gaseous SiH(CF3), name: hydrido(trifluoromethyl)silicon; binary-encounter-Bethe (BEB) theory on G0W0 levels//ωB97X-D3(BJ) (remark: not checked against measurements); electron-impact ionization rate coefficient (Maxwellian electrons, kT = 2 eV) 1.5e-16 m³/s; electron-impact ionization rate coefficient (Maxwellian electrons, kT = 3 eV) 1.3e-15 m³/s; electron-impact ionization rate coefficient (Maxwellian electrons, kT = 5 eV) 8.7e-15 m³/s; electron-impact ionization rate coefficient (Maxwellian electrons, kT = 10 eV) 5e-14 m³/s
gaseous InH2(iPr), name: dihydrido(isopropyl)indium; binary-encounter-Bethe (BEB) theory on G0W0 levels//ωB97X-D3(BJ) (remark: not checked against measurements); electron-impact ionization rate coefficient (Maxwellian electrons, kT = 2 eV) 4.4e-16 m³/s; electron-impact ionization rate coefficient (Maxwellian electrons, kT = 3 eV) 3.4e-15 m³/s; electron-impact ionization rate coefficient (Maxwellian electrons, kT = 5 eV) 2.1e-14 m³/s; electron-impact ionization rate coefficient (Maxwellian electrons, kT = 10 eV) 1e-13 m³/s
gaseous Ta(NtBu)(NH2)3, name: triamido(tert-butylimido)tantalum; binary-encounter-Bethe (BEB) theory on G0W0 levels//ωB97X-D3(BJ) (remark: not checked against measurements); electron-impact ionization rate coefficient (Maxwellian electrons, kT = 2 eV) 1.1e-15 m³/s; electron-impact ionization rate coefficient (Maxwellian electrons, kT = 3 eV) 7.6e-15 m³/s; electron-impact ionization rate coefficient (Maxwellian electrons, kT = 5 eV) 4.4e-14 m³/s; electron-impact ionization rate coefficient (Maxwellian electrons, kT = 10 eV) 2.1e-13 m³/s
gaseous NiCl2, name: nickel dichloride; binary-encounter-Bethe (BEB) theory on G0W0 levels//ωB97X-D3(BJ) (remark: not checked against measurements); electron-impact ionization rate coefficient (Maxwellian electrons, kT = 2 eV) 1.5e-16 m³/s; electron-impact ionization rate coefficient (Maxwellian electrons, kT = 3 eV) 1.5e-15 m³/s; electron-impact ionization rate coefficient (Maxwellian electrons, kT = 5 eV) 1.1e-14 m³/s; electron-impact ionization rate coefficient (Maxwellian electrons, kT = 10 eV) 6.3e-14 m³/s
gaseous CoS, name: cobalt monosulfide; binary-encounter-Bethe (BEB) theory on Hartree-Fock orbitals with an ωB97M-V threshold (remark: not checked against measurements); electron-impact ionization rate coefficient (Maxwellian electrons, kT = 2 eV) 6e-16 m³/s; electron-impact ionization rate coefficient (Maxwellian electrons, kT = 3 eV) 3.6e-15 m³/s; electron-impact ionization rate coefficient (Maxwellian electrons, kT = 5 eV) 1.7e-14 m³/s; electron-impact ionization rate coefficient (Maxwellian electrons, kT = 10 eV) 6.9e-14 m³/s
gaseous InMe(NMe2)2, name: bis(dimethylamido)(methyl)indium; binary-encounter-Bethe (BEB) theory on G0W0 levels//ωB97X-D3(BJ) (remark: not checked against measurements); electron-impact ionization rate coefficient (Maxwellian electrons, kT = 2 eV) 1.1e-15 m³/s; electron-impact ionization rate coefficient (Maxwellian electrons, kT = 3 eV) 7e-15 m³/s; electron-impact ionization rate coefficient (Maxwellian electrons, kT = 5 eV) 3.9e-14 m³/s; electron-impact ionization rate coefficient (Maxwellian electrons, kT = 10 eV) 1.8e-13 m³/s
gaseous AlFI, name: fluoroiodoaluminium; binary-encounter-Bethe (BEB) theory on G0W0 levels//ωB97X-D3(BJ) (remark: not checked against measurements); electron-impact ionization rate coefficient (Maxwellian electrons, kT = 2 eV) 4.7e-16 m³/s; electron-impact ionization rate coefficient (Maxwellian electrons, kT = 3 eV) 3.3e-15 m³/s; electron-impact ionization rate coefficient (Maxwellian electrons, kT = 5 eV) 1.8e-14 m³/s; electron-impact ionization rate coefficient (Maxwellian electrons, kT = 10 eV) 8.1e-14 m³/s
gaseous TaMe, name: methyltantalum; binary-encounter-Bethe (BEB) theory on G0W0 levels//ωB97X-D3(BJ) (remark: not checked against measurements); electron-impact ionization rate coefficient (Maxwellian electrons, kT = 2 eV) 2.2e-15 m³/s; electron-impact ionization rate coefficient (Maxwellian electrons, kT = 3 eV) 9.5e-15 m³/s; electron-impact ionization rate coefficient (Maxwellian electrons, kT = 5 eV) 3.6e-14 m³/s; electron-impact ionization rate coefficient (Maxwellian electrons, kT = 10 eV) 1.2e-13 m³/s
gaseous CClI2, name: chlorodiiodomethyl radical; binary-encounter-Bethe (BEB) theory on G0W0 levels//ωB97X-D3(BJ) (remark: not checked against measurements); electron-impact ionization rate coefficient (Maxwellian electrons, kT = 2 eV) 8.2e-16 m³/s; electron-impact ionization rate coefficient (Maxwellian electrons, kT = 3 eV) 5.7e-15 m³/s; electron-impact ionization rate coefficient (Maxwellian electrons, kT = 5 eV) 3.2e-14 m³/s; electron-impact ionization rate coefficient (Maxwellian electrons, kT = 10 eV) 1.4e-13 m³/s
gaseous Zr(NMe2)3(SMe), name: tris(dimethylamido)(methanethiolato)zirconium; binary-encounter-Bethe (BEB) theory on G0W0 levels//ωB97X-D3(BJ) (remark: not checked against measurements); electron-impact ionization rate coefficient (Maxwellian electrons, kT = 2 eV) 1.9e-15 m³/s; electron-impact ionization rate coefficient (Maxwellian electrons, kT = 3 eV) 1.2e-14 m³/s; electron-impact ionization rate coefficient (Maxwellian electrons, kT = 5 eV) 6.5e-14 m³/s; electron-impact ionization rate coefficient (Maxwellian electrons, kT = 10 eV) 3e-13 m³/s
gaseous CHF2CHF, name: 1,2,2-trifluoroethyl radical; binary-encounter-Bethe (BEB) theory on G0W0 levels//ωB97X-D3(BJ) (remark: not checked against measurements); electron-impact ionization rate coefficient (Maxwellian electrons, kT = 2 eV) 5.7e-17 m³/s; electron-impact ionization rate coefficient (Maxwellian electrons, kT = 3 eV) 5.7e-16 m³/s; electron-impact ionization rate coefficient (Maxwellian electrons, kT = 5 eV) 4.9e-15 m³/s; electron-impact ionization rate coefficient (Maxwellian electrons, kT = 10 eV) 3.4e-14 m³/s
gaseous Cr(CO)5(OH2), name: aquapentacarbonylchromium; binary-encounter-Bethe (BEB) theory on Hartree-Fock orbitals with an ωB97M-V threshold (remark: not checked against measurements; its ionization threshold is unsure); electron-impact ionization rate coefficient (Maxwellian electrons, kT = 2 eV) 7.8e-16 m³/s; electron-impact ionization rate coefficient (Maxwellian electrons, kT = 3 eV) 4.1e-15 m³/s; electron-impact ionization rate coefficient (Maxwellian electrons, kT = 5 eV) 2.1e-14 m³/s; electron-impact ionization rate coefficient (Maxwellian electrons, kT = 10 eV) 1.1e-13 m³/s
gaseous ZrCl(OH)3, name: chlorotrihydroxozirconium; binary-encounter-Bethe (BEB) theory on G0W0 levels//ωB97X-D3(BJ) (remark: not checked against measurements); electron-impact ionization rate coefficient (Maxwellian electrons, kT = 2 eV) 2.5e-16 m³/s; electron-impact ionization rate coefficient (Maxwellian electrons, kT = 3 eV) 2.4e-15 m³/s; electron-impact ionization rate coefficient (Maxwellian electrons, kT = 5 eV) 1.7e-14 m³/s; electron-impact ionization rate coefficient (Maxwellian electrons, kT = 10 eV) 9.3e-14 m³/s
gaseous CaH2, name: calcium dihydride; binary-encounter-Bethe (BEB) theory on G0W0 levels//ωB97X-D3(BJ) (remark: not checked against measurements); electron-impact ionization rate coefficient (Maxwellian electrons, kT = 2 eV) 8.9e-16 m³/s; electron-impact ionization rate coefficient (Maxwellian electrons, kT = 3 eV) 4.9e-15 m³/s; electron-impact ionization rate coefficient (Maxwellian electrons, kT = 5 eV) 2.1e-14 m³/s; electron-impact ionization rate coefficient (Maxwellian electrons, kT = 10 eV) 7.1e-14 m³/s
gaseous MoOCl(OEt), name: chloro(ethoxo)oxomolybdenum; binary-encounter-Bethe (BEB) theory on G0W0 levels//ωB97X-D3(BJ) (remark: not checked against measurements); electron-impact ionization rate coefficient (Maxwellian electrons, kT = 2 eV) 3.9e-16 m³/s; electron-impact ionization rate coefficient (Maxwellian electrons, kT = 3 eV) 3.3e-15 m³/s; electron-impact ionization rate coefficient (Maxwellian electrons, kT = 5 eV) 2.2e-14 m³/s; electron-impact ionization rate coefficient (Maxwellian electrons, kT = 10 eV) 1.2e-13 m³/s
gaseous HfCl3(NEt2), name: trichloro(diethylamido)hafnium; binary-encounter-Bethe (BEB) theory on G0W0 levels//ωB97X-D3(BJ) (remark: not checked against measurements); electron-impact ionization rate coefficient (Maxwellian electrons, kT = 2 eV) 5.4e-16 m³/s; electron-impact ionization rate coefficient (Maxwellian electrons, kT = 3 eV) 5e-15 m³/s; electron-impact ionization rate coefficient (Maxwellian electrons, kT = 5 eV) 3.6e-14 m³/s; electron-impact ionization rate coefficient (Maxwellian electrons, kT = 10 eV) 1.9e-13 m³/s
gaseous CrCl3, name: chromium trichloride; binary-encounter-Bethe (BEB) theory on Hartree-Fock orbitals with an ωB97M-V threshold (remark: not checked against measurements; its ionization threshold is unsure); electron-impact ionization rate coefficient (Maxwellian electrons, kT = 2 eV) 1.7e-16 m³/s; electron-impact ionization rate coefficient (Maxwellian electrons, kT = 3 eV) 1.8e-15 m³/s
gaseous MoO2(acac), name: (acetylacetonato)dioxomolybdenum; binary-encounter-Bethe (BEB) theory on G0W0 levels//ωB97X-D3(BJ) (remark: not checked against measurements); electron-impact ionization rate coefficient (Maxwellian electrons, kT = 2 eV) 5.1e-16 m³/s; electron-impact ionization rate coefficient (Maxwellian electrons, kT = 3 eV) 4e-15 m³/s; electron-impact ionization rate coefficient (Maxwellian electrons, kT = 5 eV) 2.6e-14 m³/s; electron-impact ionization rate coefficient (Maxwellian electrons, kT = 10 eV) 1.4e-13 m³/s
gaseous 1,3-C4F6, name: hexafluoro-1,3-butadiene; binary-encounter-Bethe (BEB) theory on G0W0 levels//ωB97X-D3(BJ) (remark: not checked against measurements); electron-impact ionization rate coefficient (Maxwellian electrons, kT = 2 eV) 1.1e-16 m³/s; electron-impact ionization rate coefficient (Maxwellian electrons, kT = 3 eV) 1.1e-15 m³/s; electron-impact ionization rate coefficient (Maxwellian electrons, kT = 5 eV) 8.5e-15 m³/s; electron-impact ionization rate coefficient (Maxwellian electrons, kT = 10 eV) 5.8e-14 m³/s
gaseous SiF(NH2), name: amidofluorosilicon; binary-encounter-Bethe (BEB) theory on G0W0 levels//ωB97X-D3(BJ) (remark: not checked against measurements); electron-impact ionization rate coefficient (Maxwellian electrons, kT = 2 eV) 2e-16 m³/s; electron-impact ionization rate coefficient (Maxwellian electrons, kT = 3 eV) 1.5e-15 m³/s; electron-impact ionization rate coefficient (Maxwellian electrons, kT = 5 eV) 9.4e-15 m³/s; electron-impact ionization rate coefficient (Maxwellian electrons, kT = 10 eV) 4.7e-14 m³/s
gaseous Y(iPr)Cl2, name: dichloro(isopropyl)yttrium; binary-encounter-Bethe (BEB) theory on G0W0 levels//ωB97X-D3(BJ) (remark: not checked against measurements); electron-impact ionization rate coefficient (Maxwellian electrons, kT = 2 eV) 6.7e-16 m³/s; electron-impact ionization rate coefficient (Maxwellian electrons, kT = 3 eV) 5.1e-15 m³/s; electron-impact ionization rate coefficient (Maxwellian electrons, kT = 5 eV) 3.2e-14 m³/s; electron-impact ionization rate coefficient (Maxwellian electrons, kT = 10 eV) 1.6e-13 m³/s
gaseous Ir(iPr-amd), name: (N,N'-diisopropylacetamidinato)iridium; binary-encounter-Bethe (BEB) theory on G0W0 levels//ωB97X-D3(BJ) (remark: not checked against measurements); electron-impact ionization rate coefficient (Maxwellian electrons, kT = 2 eV) 4.7e-15 m³/s; electron-impact ionization rate coefficient (Maxwellian electrons, kT = 3 eV) 2e-14 m³/s; electron-impact ionization rate coefficient (Maxwellian electrons, kT = 5 eV) 8.4e-14 m³/s; electron-impact ionization rate coefficient (Maxwellian electrons, kT = 10 eV) 3.3e-13 m³/s
gaseous ScMe3, name: trimethylscandium; binary-encounter-Bethe (BEB) theory on G0W0 levels//ωB97X-D3(BJ) (remark: not checked against measurements); electron-impact ionization rate coefficient (Maxwellian electrons, kT = 2 eV) 6.1e-16 m³/s; electron-impact ionization rate coefficient (Maxwellian electrons, kT = 3 eV) 4.3e-15 m³/s; electron-impact ionization rate coefficient (Maxwellian electrons, kT = 5 eV) 2.5e-14 m³/s; electron-impact ionization rate coefficient (Maxwellian electrons, kT = 10 eV) 1.2e-13 m³/s
gaseous MnH2, name: manganese dihydride; binary-encounter-Bethe (BEB) theory on G0W0 levels//ωB97X-D3(BJ) (remark: not checked against measurements); electron-impact ionization rate coefficient (Maxwellian electrons, kT = 2 eV) 2.4e-16 m³/s; electron-impact ionization rate coefficient (Maxwellian electrons, kT = 3 eV) 1.7e-15 m³/s; electron-impact ionization rate coefficient (Maxwellian electrons, kT = 5 eV) 9.7e-15 m³/s; electron-impact ionization rate coefficient (Maxwellian electrons, kT = 10 eV) 4.3e-14 m³/s